First-principles data

Crystal  Space group  System  Theory  Volume [Å^3/atom]
Am2O2BrCl  P21/m  2 + 2 superlattice  DFT-r2SCAN  19.5